Calculated properties

Task: estimate the PBEsol+DMFT result for InAl2Fe9 (No. 164).
Answer: largest lasting magnetic moment of any d shell in the paramagnetic regime 1.706 μB and maximum equal-time d-shell moment 2.280 μB

Q: What does PBEsol+DMFT give for Pt7Co (No. 225) (+2% biaxial strain parallel to (001), zero out-of-plane strain)?
A: The largest lasting magnetic moment of any d shell in the paramagnetic regime is 1.922 μB and the maximum equal-time d-shell moment is 2.028 μB.

Q: What does PBEsol+DMFT give for Zn4Pd3Mn (No. 123) (+2% isotropic strain within the (001) plane)?
A: The largest lasting magnetic moment of any d shell in the paramagnetic regime is 3.095 μB and the maximum equal-time d-shell moment is 3.292 μB.

Q: What does PBEsol+DMFT give for Co3W (No. 166)?
A: The largest lasting magnetic moment of any d shell in the paramagnetic regime is 0.234 μB, the maximum equal-time d-shell moment is 1.463 μB and the quasiparticle mass enhancement 1/Z is 1.501.

Q: What does PBEsol+DMFT give for Sn4Mn (No. 69)?
A: The largest lasting magnetic moment of any d shell in the paramagnetic regime is 2.491 μB and the maximum equal-time d-shell moment is 2.875 μB.

Q: What does PBEsol+DMFT give for Ni2Pt2CoFe3 (No. 47) (-1.5% [100] uniaxial strain)?
A: The largest lasting magnetic moment of any d shell in the paramagnetic regime is 2.411 μB and the maximum equal-time d-shell moment is 2.696 μB.

Q: What does PBEsol+DMFT give for AlSnIr2Fe2Ti2 (No. 115) (-2% [110] uniaxial strain)?
A: The largest lasting magnetic moment of any d shell in the paramagnetic regime is 0.676 μB, the maximum equal-time d-shell moment is 1.783 μB and the quasiparticle mass enhancement 1/Z is 2.033.

Task: estimate the PBEsol+DMFT result for Fe3Pd3Pt2Ni2 (Pm) (+5.4% shear strain between [100] and [010]).
Answer: largest lasting magnetic moment of any d shell in the paramagnetic regime 2.754 μB and maximum equal-time d-shell moment 2.913 μB

Task: estimate the PBEsol+DMFT result for AlNi5Se2 (No. 139) (+1.5% isotropic strain within the (001) plane).
Answer: largest lasting magnetic moment of any d shell in the paramagnetic regime 0.086 μB, maximum equal-time d-shell moment 1.019 μB and quasiparticle mass enhancement 1/Z 1.407

Q: What does PBEsol+DMFT give for GaCo4Mg3 (No. 123) (lattice parameters set to Mg3Rh4Ga values)?
A: The largest lasting magnetic moment of any d shell in the paramagnetic regime is 0.801 μB, the maximum equal-time d-shell moment is 1.472 μB and the quasiparticle mass enhancement 1/Z is 2.530.

Q: What does PBEsol+DMFT give for V2TaN3 (No. 155)?
A: The largest lasting magnetic moment of any d shell in the paramagnetic regime is 0.000 μB, the maximum equal-time d-shell moment is 1.666 μB and the quasiparticle mass enhancement 1/Z is 1.201.

Task: estimate the PBEsol+DMFT result for Pt3NiSe4 (No. 69).
Answer: largest lasting magnetic moment of any d shell in the paramagnetic regime 0.506 μB, maximum equal-time d-shell moment 1.025 μB and quasiparticle mass enhancement 1/Z 1.825

Q: What does PBEsol+DMFT give for Al2Li3PdZr2 (No. 156)?
A: The largest lasting magnetic moment of any d shell in the paramagnetic regime is 0.000 μB, the maximum equal-time d-shell moment is 0.776 μB and the quasiparticle mass enhancement 1/Z is 1.001.

Task: estimate the PBEsol+DMFT result for Mg2Y2MnS6 (C2/m).
Answer: largest lasting magnetic moment of any d shell in the paramagnetic regime 4.778 μB and maximum equal-time d-shell moment 4.801 μB

Task: estimate the PBEsol+DMFT result for Co4Al3Ge (P4/mmm) (at 10 GPa).
Answer: largest lasting magnetic moment of any d shell in the paramagnetic regime 0.268 μB, maximum equal-time d-shell moment 1.324 μB and quasiparticle mass enhancement 1/Z 1.475

Task: estimate the PBEsol+DMFT result for FePt6Pd (Pmm2) (on the lattice of FeCo6Pd).
Answer: largest lasting magnetic moment of any d shell in the paramagnetic regime 2.024 μB and maximum equal-time d-shell moment 2.435 μB

Task: estimate the PBEsol+DMFT result for CoMoGe (No. 62) (under 4 GPa).
Answer: largest lasting magnetic moment of any d shell in the paramagnetic regime 0.233 μB, maximum equal-time d-shell moment 1.791 μB and quasiparticle mass enhancement 1/Z 1.329

Q: What does PBEsol+DMFT give for RuLaSbO6 (No. 149)?
A: The largest lasting magnetic moment of any d shell in the paramagnetic regime is 1.729 μB and the maximum equal-time d-shell moment is 2.075 μB.

Q: What does PBEsol+DMFT give for Al2Ni5Cu (No. 139)?
A: The largest lasting magnetic moment of any d shell in the paramagnetic regime is 0.133 μB, the maximum equal-time d-shell moment is 1.002 μB and the quasiparticle mass enhancement 1/Z is 1.511.

Q: What does PBEsol+DMFT give for Ga4Mn2Sc (No. 139)?
A: The largest lasting magnetic moment of any d shell in the paramagnetic regime is 2.448 μB and the maximum equal-time d-shell moment is 2.959 μB.

Task: estimate the PBEsol+DMFT result for Bi2MnSr3O9 (No. 164).
Answer: largest lasting magnetic moment of any d shell in the paramagnetic regime 3.247 μB and maximum equal-time d-shell moment 3.437 μB

Q: What does PBEsol+DMFT give for Al4NiRu3 (No. 65)?
A: The largest lasting magnetic moment of any d shell in the paramagnetic regime is 0.085 μB, the maximum equal-time d-shell moment is 1.369 μB and the quasiparticle mass enhancement 1/Z is 1.164.

Task: estimate the PBEsol+DMFT result for Pt2NiPdO8 (P-1).
Answer: largest lasting magnetic moment of any d shell in the paramagnetic regime 0.113 μB and maximum equal-time d-shell moment 1.229 μB

Task: estimate the PBEsol+DMFT result for Fe4Mn (No. 12) (+3.6% biaxial strain parallel to (001), zero out-of-plane strain).
Answer: largest lasting magnetic moment of any d shell in the paramagnetic regime 2.395 μB and maximum equal-time d-shell moment 2.949 μB